## K3Sb2Cl9 (P321)
PBEsol results
density: 2.518 g/cm³
mean distance to the nearest neighbour: 2.713 Å
lattice constant a: 7.507 Å
lattice constant c: 9.184 Å
mean distance from the K site to its 12 nearest neighbours: 3.778 Å

## monoclinic ordered Hf$_{0.25}$Zr$_{0.75}$O$_2$ (#3)
PBE results
static permittivity: 27.5